First-principles data

[DFT (r2SCAN)] CeIr2Sn2 (space group P4/nmm), (100) surface, 8.8 Å film: magnetic moment = 0.00 μB/atom
[SCAN+rVV10] Co11Si5 (space group Pm-3m): magnetic moment = 0.78 μB/atom